{"formula": "CaSnF₆", "sg": "Fm3̄m", "xc": "vdW-DF-cx", "theoretical min. direct gap [eV]": 5.070}
{"formula": "MgYIr2Ga2", "sg": "P-3m1", "case": "+2% biaxial strain in the (0001) plane", "xc": "LDA+SOC", "theoretical energy gap [eV]": 0.00}